Simulation summary

| compound | method | remark | VBO [eV] | ΔE<sub>CB</sub> [eV] |
|---|---|---|---|---|
| cation-first AlGaPAs/SiGe<sub>3</sub> interface with SiGe<sub>3</sub> under −1.2% strain | PBE | positive if it keeps its carrier in the second material | 1.13 | -0.0637 |